When CrFe3Se4 in P-43m is calculated with GGA-PBEsol (remark: doubtful), the mass per unit volume is 5.619 g/cm³, the mean nearest-neighbor separation is 2.351 Å, the unit-cell parameter a is 5.409 Å and the Se-site bond length averaged over the 4 nearest neighbours is 2.353 Å.